1. theta-CuGa2 (P4/mmm), (101) surface, ending in Ga over Cu: r2SCAN half the trace of the surface stress tensor (tensile positive) 0.2 N/m
2. zinc-blende GeSi, H interstitial (H_{i}): r²SCAN with HSE06 band edges ZPL position for hole capture by a center of charge 0 0.75 eV, reorganization energy for hole capture by the q = 0 defect 0.10 eV, average phonon energy for hole capture in charge state 0 41 meV, S (Huang–Rhys, lower bound) for h⁺ capture at q = 0 2.5, classical barrier ΔEb for non-radiative hole capture in the 0 charge state 1.02 eV, PL peak position for radiative hole capture by the 0 charge state 0.65 eV